B2 YIr [Pm-3m] was studied in r²SCAN (remark: the magnetic order is undecided), where its maximum magnetic moment on an individual atom equals 0.23 μB and its Fermi-level spin polarization magnitude equals 0.0 %.
ThPdAs2 [P4/nmm] was studied in r²SCAN (remark: the magnetic order is undecided), where its maximum magnetic moment on an individual atom equals 0.10 μB, its μ_0M_s equals 0.02 T, its Fermi-level spin polarization magnitude equals 7 % and its energy by which FM order is favored over the best competing order equals 1.4 meV per magnetic atom.